Calculated properties

r2SCAN run on HfRh2Sn2 (Pmmn) (remark: metallic, and in good metals electrons carry most of the heat) finished: K/μ = 3.35, compressional wave velocity = 4.31 km/s, speed of sound (transverse waves) = 1.99 km/s, Debye-averaged speed of sound = 2.25 km/s, Debye temperature = 249 K, minimum lattice thermal conductivity = 0.64 W/m-K